DFT results

[DFT-r2SCAN] AlNaSe2 in #164: elastic tensor component C13 = 18.81 GPa, elastic tensor component C33 = 93.70 GPa, elastic tensor component C44 = 24.95 GPa, Poisson's ratio (Voigt–Reuss–Hill average) = 0.244, v_L (polycrystal) = 4.844 km/s, transverse elastic wave velocity in the polycrystal = 2.820 km/s
[r2SCAN+rVV10] PdS6Br2 in P-1, +1% uniaxial strain along [001]: unit cell dimension a = 4.243 Å, unit-cell edge length b = 7.247 Å, unit cell dimension c = 7.775 Å, density = 3.579 g/cm^3, average nearest-neighbor distance ⟨d_NN⟩ = 2.177 Å, shortest S–neighbor distance in the first coordination shell = 2.041 Å
[DFT-PBEsol] FeTa5 in #123: calculated energy band gap = 0.0 eV
[DFT-HSE06] F6RuY in #166: largest on-site spin moment = 0.870 μB
[MACE-MPA-0 (machine-learned potential)] Pb4S3Se2Sn in #139, +1.2% equibiaxial strain in (110): atomic volume = 29 Å^3/atom
[rMGGAC] Ba2MnNbO6 in #225, AFM, alternating (001) planes: net magnetic moment μ = 0.0 μB per atom
[DFT-PBEsol] Au2Cr in #62: unit cell dimension a = 4.920 Å, unit-cell edge length b = 4.652 Å, unit cell dimension c = 8.432 Å, density = 15.35 g/cm^3, average nearest-neighbor distance ⟨d_NN⟩ = 2.778 Å, shortest Au–neighbor distance in the first coordination shell = 2.761 Å
[OFR2] BaCaN4 in #5, under +3% shear between [001] and [010]: DOS within ~0.2 eV of E_F = 0.459 states/eV per atom
[DFT-PBEsol] Ba2Sr4N3H3 in C2/m, +0.5% biaxial strain in the (010) plane (remark: doubtful): harmonic mean of the directional hole effective masses = 1.520 m_0
[DFT-HSE06] Fe6GaIn in #123 (remark: doubtful: it relaxed to a cell whose proportions differ from the given one's by over 8%): elastic tensor component C13 = 108.8 GPa, elastic tensor component C33 = 145.1 GPa, elastic tensor component C44 = 92.06 GPa, largest on-site spin moment = 3.182 μB, Poisson's ratio (Voigt–Reuss–Hill average) = 0.313
[DFT-PBEsol] Mn8Sn in I4/mmm: density = 9.009 g/cm^3, average nearest-neighbor distance ⟨d_NN⟩ = 2.314 Å, unit cell dimension a = 7.591 Å, unit cell dimension c = 3.571 Å, average distance from the Mn site to its 12 nearest neighbors = 2.517 Å
[MACE-MPA-0 (machine-learned potential)] Ba3O9TaTi2 in #164: atomic volume = 14 Å^3/atom
[GLLB-SC] Cl2HY in #194, -0.5% strain applied along the [1-100] axis: harmonic mean of the directional hole effective masses = 3.021 m_0
[DFT (LDA)] AlCu5Zn2 in #139: DOS within ~0.2 eV of E_F = 0.261 states/eV per atom
[DFT-HSE06] AgAu2CsSe2 in #12, +1.6% equibiaxial strain in (001): atomic volume = 35 Å^3/atom
[DFT-HSE06] Cd2K2SrTe4 in #12: unit cell dimension a = 17.61 Å, unit-cell edge length b = 4.634 Å, unit cell dimension c = 8.743 Å, density = 4.470 g/cm^3, average nearest-neighbor distance ⟨d_NN⟩ = 3.062 Å, conventional unit-cell parameter β = 110.2 deg
[DFT-HSE06] KAcCl4 in P4/mmm: calculated energy band gap = 5.9 eV
[DFT-HSE06] HfO4Pb in #65, fixed HfSnO4 cell: calculated smallest direct gap = 3.281 eV
[TPSSh] Br4CsH2K in #97: calculated smallest direct gap = 5.463 eV
[DFT-PBEsol] Mn4O9P2 in #62: lowest zone-centre optic mode frequency (negative when imaginary) = 47.17 1/cm
[DFT-PBEsol] Ba4GeBr10 in I4/m: E_form = -2.0 eV atom⁻¹
[DFT-r2SCAN] SSeTl in #14: harmonic mean of the directional hole effective masses = 0.466 m_0
[r2SCAN+rVV10] CaIrIn in Pnma: E_form = -0.5 eV atom⁻¹
[PET-OMAD-S (machine-learned potential)] Pb9Si2Sn in #115: lowest zone-centre optic mode frequency (negative when imaginary) = 15.83 1/cm
[DFT-r2SCAN] orthorhombic InLaO3 in #62, (001) plane strained biaxially by +2.4%, remaining dimensions unchanged: effective mass of electrons = 0.46 m_0
[r2SCAN+D3(BJ)] C10H10F4N2Zn in P21/c: effective mass of electrons = 2.58 m_0
[BEEF-vdW] AgNaPbSe2 in #13: calculated energy band gap = 1.0 eV
[DFT-r2SCAN] InPtSi in #129, +1.5% strain applied along the [110] axis: DOS within ~0.2 eV of E_F = 0.301 states/eV per atom, strain energy = 1.144 meV per atom, uniaxial stress (tension positive) = 1.161 GPa
[MACE-MPA-0 (machine-learned potential)] Na2CuCl3 in I4/mmm: atomic volume = 21 Å^3/atom
[PET-OMat-S (machine-learned potential)] F6MoV in #148: compression modulus = 14 GPa
[Stillinger-Weber (force field)] Cd2HgS2Te in #119 (remark: without LO-TO splitting): highest Γ-point phonon frequency = 354 1/cm
[RPA@r2SCAN] NbCr2InB4 in Pmmm: E_form = -0.4 eV atom⁻¹